1. substrate-free TiO₂ film (tetragonal rutile, P42/mnm) with (100) orientation and 6 layers of cations, 2×2 supercell, 2 × (O adsorbed as peroxide) per 54 Å² cell on each surface: r²SCAN+rVV10 (remark: not checked against measurements; these methods wrongly put other TiO2 phases below rutile) energy relative to bulk rutile (P42/mnm) and isolated O₂ at 0 K 382.1 meV per cation